According to HSE06 hybrid DFT, NiLiZn5 in P4/mmm has a density of states within about 0.2 eV of the Fermi level of 0.322 states/eV per atom.

According to HSE06 hybrid DFT, LuCuAl in P63mc, no. 186 (in the unit cell of LuCuSn) has a density of states within about 0.2 eV of the Fermi level of 0.459 states/eV per atom.

At the DFT-LDA level, HfTiCN in R3m, no. 160 shows a density of states within about 0.2 eV of the Fermi level of 0.313 states/eV per atom and a mean Fermi velocity of 6.453 10⁵ m/s.

At the r2SCAN+rVV10 level, Hf3BN2 in Immm, no. 71 (-0.75% (001) biaxial strain) shows a density of states within about 0.2 eV of the Fermi level of 0.209 states/eV per atom, an energy relative to the unstrained cell of 2.385 meV/atom and a mean in-plane stress, positive in tension of -4.231 GPa.